Crystal, Symmetry, System, Method, Remark, Result
α′-Ag3In, "Pm-3m, #221", "point defect Nb_Ag, sublattice concentration 1/24", MACE-MPA-0 (machine-learned potential), -, substitution energy E_sub 1.18 eV
Pd14ZnAs, "Amm2, #38", -, r2SCAN, -, density of states within about 0.4 eV of the Fermi energy 1.033 states/eV per atom
K2CaSnO4, "P2/m, #10", "neutral point defect v_Sn, 32-site supercell, all Δμ = 0 relative to the elemental phases", r2SCAN, -, defect formation enthalpy ΔH_f 10.37 eV
AgAuTa2S6, C2/m, -, OFR2, doubtful: it includes the strain energy of another functional's geometry, mixing energy relative to AgTaS3 and AuTaS3 in the Cmcm structure -3.815 meV/atom
TiCo2Al2, "I4mm, #107", "(110) surface plane, 11.9 Å slab", SOGGA, doubtful: it includes the strain energy of another functional's geometry, surface formation energy 2.29 J m-2
Ru3Pt2Ni, P3m1, "(11-20) surface, 5.4 Å film", HISS, -, density of states within about 0.2 eV of the Fermi energy 0.691 states/eV per atom
HfSHBr, -, "point defect Nb_Hf in a sheet, sublattice concentration 1/9", LDA, -, calculated largest energy gap near the Fermi level 1.489 eV; calculated E_LUMO − E_HOMO 0.000 eV
HfPt3S2Se6, "Cm, #8", "neutral point defect Hf_i, 24-site supercell, all Δμ = 0 relative to the elemental phases", PET-MAD-S 1.6+D3(BJ) (machine-learned potential), -, defect formation enthalpy ΔH_f -1.68 eV
HgGaTeI, "P3m1, #156", -, HSE06+D3(BJ), -, elastic stiffness coefficient c44 12.80 GPa; Voigt-Reuss-Hill Poisson ratio ν_VRH 0.258
Mg2PbSnSe4, "Pmm2, #25", "neutral point defect v_Se (site 3 of 4), 32-site supercell, all Δμ = 0 relative to the elemental phases", PET-OMat-S (machine-learned potential), -, defect formation enthalpy ΔH_f 2.35 eV
CsMgInAs2, "C2/m, #12", "neutral point defect v_As (3-fold site), 30-atom supercell", HSE06, -, calculated largest energy gap near the Fermi level 0.634 eV; calculated E_LUMO − E_HOMO 0.000 eV
Nb2Cr, "I4/mmm, #139", "neutral point defect H_i, 27-atom supercell", HSE06, -, density of states within about 0.4 eV of the Fermi energy 0.721 states/eV per atom
MoSn2, "I4/mcm, #140", "point defect Cd_Sn, sublattice concentration 1/16", MACE-MPA-0 (machine-learned potential), -, substitution energy E_sub 0.82 eV
ZrIrPtZn, "I-4m2, #119", "(100) surface plane, 4.1 Å slab", PET-OMAD-S (machine-learned potential), -, surface formation energy 2.04 J m-2
LaCoH6, "R-3m, #166", "point defect Nd_La, sublattice concentration 1/4", PBEsol, -, net spin magnetic moment per cell 3 Bohr magnetons; maximum site-projected spin moment 2.944 Bohr magnetons
16H polytype of CdI2, P63mc, "sheet, 3 layers", LDA, -, conduction band minimum below the vacuum level 4.13 eV